[r2SCAN on HSE06 geometries] GaAs, gold on the gallium site, charge +1, spin 3/2, about C3v symmetry, nucleus: Ga with 4 As at 2.45 to 2.46 Å, 4.03 Å from the atom with the most spin, mean of 6 alike (remark: the ground state is unsure): spin density integrated over the atom's Voronoi cell = 0.015 electrons
[PBEsol on HSE06 geometries] alpha-Al2O3, zirconium–zirconium defect pair (Zr_Al–Zr_Al), charge +1, spin 1/2, about D3 symmetry, nucleus: Zr with 6 O at 2.02 to 2.16 Å, part of the defect and with the most spin, mean of 2 alike: spin density integrated over the atom's Voronoi cell = 0.337 electrons
[r2SCAN on HSE06 geometries] 4H-SiC (P63mc), C on Si's site next to Mg on Si's site, 4H polytype, charge +1, spin 3/2, on the hexagonal site of Si and the quasi-cubic site of Si, about Cs symmetry, nucleus: Si with 4 C at 1.85 to 1.89 Å, 4.48 Å from the atom with the most spin, mean of 2 alike: spin density integrated over the atom's Voronoi cell = 0.003 electrons
[DD-PBE0 on HSE06 geometries] AlN, oxygen–sulfur defect pair (O_N–S_N), charge +1, spin 1/2, about C1 symmetry, nucleus: Al with 2 N at 1.86 to 1.87 Å, 1 O at 1.97 Å and 1 S at 2.28 Å, with the most spin (remark: this charge is never the stable one): spin density integrated over the atom's Voronoi cell = 0.307 electrons